Calculated properties

Compound & Symmetry & System & Theory & Remark & Result \\
\hline
AsCdIZn & R3m & -1% (0001) biaxial strain & PET-OMAD-S (machine-learned potential) & - & strain energy 1.885 meV/atom; average in-plane stress (tensile positive) -1.031 GPa \\
CGa2S & R3m & +2% strain along [0001], no Poisson relaxation & MACE-MPA-0 (machine-learned potential) & - & strain energy 2.485 meV/atom; longitudinal stress in uniaxial tension (+) or compression (−) 2.373 GPa \\
S3Se5W4 & P3m1 & -1% (0001) biaxial strain & PET-MAD-S 1.6+D3(BJ) (machine-learned potential) & - & strain energy 3.179 meV/atom; average in-plane stress (tensile positive) -2.646 GPa \\
MoSe2Te2W & P-6m2 & -1.2% (0001) biaxial strain & DFT (PBE) & doubtful: it includes the strain energy of another functional's geometry & strain energy 21.37 meV/atom \\